## loss of one H atom from adsorbed CH3CH(CH3)OH to the Ru(0001) surface, leaving CH3C(CH3)OH* and H*, at a CO precoverage of 9.8 per nm², lateral cell area: 1.02 nm²
rev-vdW-DF2 results
remark: this method missed its lab check on clean surfaces' barriers; the barrier may be too high, as the path starts above the reactants' lowest state; the barrier may be too low, as DFT didn't follow the whole path
activation energy (Ea) relative to the adsorbed reactant state: 1.12 eV